DFT results

r2SCAN+D3(BJ) gives a neutral sulfur monovacancy (site 5 of 7) in Mo₃ReS₇Te [P3m1, trigonal] (36-atom cell, from the pure elements) an energy of formation of 3.30 eV. DFT-LDA gives neutral interstitial molybdenum in Mo₂SSe₃ [P3m1, trigonal] (24-atom cell, from the pure elements) (remark: doubtful: it includes the strain energy of another functional's geometry) an energy of formation of 3.04 eV.